DFT results

At the ωB97X-D3(BJ) level, gaseous BiBr3 (name: bismuth tribromide) shows a distance from the bismuth centre to a ligand bromine atom of 2.549 Å and a bromine–bismuth–bromine angle of 98 deg.
According to PBE0-D3(BJ), gaseous BiBr2 has a d(Bi-Br), centre to ligand of 2.575 Å, a partial charge on the central Bi from IAO population analysis of 0.62 e and a QTAIM charge on the central Bi of 0.92 e.
At the ωB97X-D3(BJ) level, gaseous BiBr⁺ (doublet, cation of: bismuth monobromide) shows a R_Bi–Br of 2.443 Å.